Computed values

revTPSS gives rhombohedral MgCd2InPd6Si2 in R3m, #160 (remark: doubtful: it includes the strain energy of another functional's geometry) a ΔE_mix vs. R3m MgCdPd3Si and R3m CdInPd3Si of -0.499 meV/atom.